Co₂Nb₂SiGe (P4̄m2), +2.4% uniaxial strain along [001] by GGA-PBEsol (remark: doubtful) => conduction-band effective mass 0.20 mₑ